DFT results

At the r2SCAN+rVV10 level, tetrakis(dimethylamido)zirconium adsorbed on a full inhibitor layer of acetic acid (bound by AcOH + OH* → C2H3O2* + H2O; 3.4 per nm²) on amorphous SiO₂ surface bearing 4.1 OH groups per nm² (1.45 nm² cell) (remark: one patch of a glass that a learned potential made; the slab has a lower form) shows a d_min(Zr_molecule–O_inhibitor) of 2.38 Å, a height of the precursor's Zr relative to the undisturbed layer's topmost non-H atom of 0.3 Å and a Bader net charge of the adsorbate of 0.05 e.